Within transition-state theory on optB88-vdW//r2SCAN+rVV10 (no better than guessing on published processes), the initial uptake of MoCl5 after the inhibitor 3-hexyne (100 Pa; a layer with a one-molecule gap in each cell wherever it stays) on bare Pt(111) surface relative to amorphous SiO2 with 4.1 OH nm⁻² (at 10 Pa precursor) (remark: r2SCAN+rVV10 missed its lab check on sticking probabilities; first steps on ideal surfaces, not a film's selectivity; one patch of a glass that a learned potential made; the limits are for a further step that takes 1 s or no time; the slab has a lower form; this approach missed its lab check on selectivity; uptake on Pt(111) is rough; uptake on SiO2 may be too low) is found to have a lower bound on log10 of the ratio of uptake rates, Pt(111) to SiO2, at 250 °C of -5.8, a lower bound on log10 of the ratio of uptake rates, Pt(111) to SiO2, at 400 °C of -8.1, a lower bound on log10 of the ratio of uptake rates, Pt(111) to SiO2, at 550 °C of -9.1, an upper estimate of log10 of the uptake rate on Pt(111) relative to SiO2 at 250 °C of 0.0, an upper estimate of log10 of the uptake rate on Pt(111) relative to SiO2 at 400 °C of 0.4 and an upper estimate of log10 of the uptake rate on Pt(111) relative to SiO2 at 550 °C of 0.9.